Computed values

CuZn(110)/rhombohedral trifluoride-structured AlF3(01−12) | r²SCAN+rVV10 with HSE06 band edges | Ec − EF at the interface: 2.04 eV
cubic CaS(100) contacted by trigonal Sc2C(0001) | r²SCAN+rVV10 with HSE06 band edges (remark: this method failed a lab check: a barrier's change between two metals on one substrate) | Ec − EF at the interface: 0.175 eV | EF − Ev at the interface: 3.22 eV